bare β-Ga₂O₃(010), ordered monolayer of the sulfonic acid C6H6O3S (R-SO3H → RSO3* + H*, R = phenyl, H* on a surface anion) | BEEF-vdW on rev-vdW-DF2 geometries (remark: this kind of calculation missed its lab check) | packing density with the lowest energy per molecule (out of 1.46, 2.91 and 4.37): 1.46 molecules/nm²